DFT results

C14 Ru$_{2}$Sc by GGA-PBEsol → E$_{f}$ -0.35 eV/atom
W3SnSe5Te3 (Pm) by PET-MAD-S 1.6 (machine-learned potential) (remark: doubtful: it includes the strain energy of another functional's geometry) → E$_{f}$ -0.19 eV/atom
diarsenic trisulfide, freestanding sheet, uniaxial ΔL/L$_{0}$ = -1% along the in-plane direction orthogonal to a shortest lattice vector by GGA-PBEsol → computed minimum vertical band gap 2.192 eV
CdHgSe2 (P-4m2), -4.5% biaxial strain in the (001) plane, other dimensions held by LDA → lowest optical-branch frequency at the BZ center (negative for an imaginary mode) -30.71 cm⁻¹
AsCu$_{6}$S$_{8}$Sb (Pm, #6), -2.4% (100) biaxial strain by PET-OMAD-S (machine-learned potential) → E$_{strained}$ − E$_{unstrained}$ 9.715 meV atom⁻¹, ⟨σ$_{∥}$⟩ (tension positive) -3.606 GPa
HfZrVTe6 (P3m1), +3% uniaxial strain along [1-100] by GGA-PBE → DOS within ~0.2 eV of E$_{F}$ 0.472 states/eV per atom, spin polarisation near the Fermi level 41.20 %, highest spin magnetic moment among all atomic sites 1.966 μ_B
Fe$_{2}$Hf$_{3}$Si$_{6}$V (Immm, #71) by GGA-PBE → E$_{f}$ -0.65 eV/atom
CHfNZr (P2/m, #10), 25% unlike-species pairs, P2/m ordering by SevenNet-l3i5 (machine-learned potential) → isotropic shear modulus μ (Hill approximation) 132.9 GPa, E$_{VRH}$ 335.0 GPa, polycrystalline Poisson's ratio ν (Hill average) 0.260, longitudinal acoustic velocity (polycrystalline average) 6.444 km s⁻¹, transverse elastic wave velocity in the polycrystal 3.669 km s⁻¹, elastic-constant Debye temperature T$_{D}$ 524.1 K
LiNbS$_{3}$ (R3c, #161) by mBJ (remark: doubtful: the result may have an error that comes from the set-up or the analysis) → effective mass of electrons 0.67 m_e
ordered Sn$_{0.5}$Si$_{0.5}$Se$_{2}$ (P-3m1, #164) by rev-vdW-DF2 (remark: doubtful: the gap is so narrow that the bands may be crossed or inverted) → computed minimum vertical band gap 0.615 eV
CsF$_{6}$HfTl (P3m1, #156) by r²SCAN (remark: doubtful: it includes the strain energy of another functional's geometry) → E$_{f}$ -3.42 eV/atom
rubidium fluoride (Fm-3m, #225), ε_[110] = -1%, uniaxial by GW (G0W0@PBE) → computed E$_{g}$ 9.31 eV [experimental value: unstrained RbF (NaCl structure, Fm-3m): band gap = 10.3 eV]
ordered NiSi$_{0.25}$Ge$_{0.75}$ (Pm, #6) by r²SCAN → DOS within ~0.2 eV of E$_{F}$ 0.264 states/eV per atom
Co$_{2}$Ni$_{2}$Pt (R3m, #160), +1.2% (11-20) biaxial strain by EAM (force field) → mean atomic volume 11.9 Å³/atom
Pd4Ni3 (R-3m), spins ferromagnetic by GGA-PBEsol → a 2.665 Å, c-axis length 44.32 Å, D$_{calc}$ 11.00 g/cm^3, average nearest-neighbour interatomic distance 2.529 Å
ordered Ga$_{0.5}$Al$_{0.5}$As (Pmn2$_{1}$, #31) by GGA-PBEsol → incompressibility 71 GPa